Simulation summary

## Ni6Au3Zn2Cu in C2/m
GGA-PBEsol results
average distance from Zn to its 12 nearest neighbors: 2.610 Å
average distance from Cu to its 12 nearest neighbors: 2.603 Å

## V2Al3Zn3 in C222
GGA-PBEsol results
average distance from Zn to its 12 nearest neighbors: 2.717 Å